First-principles data

When GeSnO3 [#160] is calculated with DFT-PBEsol, the bulk modulus B is 111 GPa.
When Mn2SeTe [#156] is calculated with HISS (remark: not the ground state), the bulk modulus B is 47 GPa.
When Mn2SnSe4 [#121] is calculated with PET-OMat-S (machine-learned potential) (remark: doubtful: it relaxed to a cell whose proportions differ from the given one's by over 8%), the bulk modulus B is 24 GPa.
When Cu7Cd [#225] is calculated with DFT-r2SCAN, the bulk modulus B is 143 GPa.